crystal, symmetry, system, measured, method, remark, average electron effective mass [m_e]
InGaO3, R32, "+2.4% biaxial strain in the (0001) plane, other dimensions held", -, PBE, -, 0.14
MgSbF5, P21/c, -0.8% biaxial strain in the (010) plane, -, PBE, -, 0.93
Ga2InN3, R3, +1.6% uniaxial strain along [0001], -, mBJ, -, 0.18
Pb2Hg3K2S8, C2, -, -, rev-vdW-DF2, -, 0.49
GeHfO3, Pm-3m, at 3 GPa, -, PBE, -, 0.28
Ga3P2As, Imm2, -, -, PBE, -, 0.06
CoSbS, P2_13, -, -, PBE, -, 4.03
Zn2TiGeO6, R3, -, -, PBE, -, 0.91
8H-SiC, -, +0.75% uniaxial strain along [11-20], "unstrained SiC (α, wurtzite, P63mc): electron mass 0.6 m_e", GFN1-xTB (tight binding), doubtful, 0.54
SnZnLi2Se4, I-4, -, -, PBE, -, 0.25
LiAgTaNbO6, R3, on the lattice of NaLiTaNbO6, -, PBEsol, -, 1.37
CdZnMg4O6, Pm, +0.5% biaxial strain in the (001) plane, -, r²SCAN, -, 0.31
ordered W0.5Mo0.5Se2, P-6m2, -1% biaxial strain in the (0001) plane, -, PBE+D3(BJ), -, 0.46
Y2InGaO6, P-6m2, -, -, SCAN, -, 0.40
GaYN2, P3m1, -, -, r²SCAN, -, 0.15
ordered Sc0.5In0.5N, R-3m, -, -, PBEsol, -, 0.71
Ga3NSe3, P-62m, at 3 GPa, -, vdW-DF-cx, -, 0.42
GeBi3SbTe7, P3m1, -, -, LDA, -, 0.10
InGa2AlAs4, Pm, -, -, PBEsol, -, 0.04
CrRb3F6, I4/mmm, -, -, PBEsol, doubtful, 1.20
CaTaSbO6, F-43m, -, -, PBE, -, 0.36
Sn2HfSiO8, Cmmm, +3% biaxial strain in the (001) plane, -, revPBE, -, 0.29
cubic AlLaO3, -, -, -, WC, -, 0.56
In2O3, P3_121, +0.5% biaxial strain in the (11-20) plane, unstrained In2O3 (Ia-3): electron mass 0.3 m_e (density-of-states), RPBE, -, 0.13